Calculated properties

Pd6FeAl2 (Fmmm) / PBEsol+SOC / magnetization M 0.4 μB per atom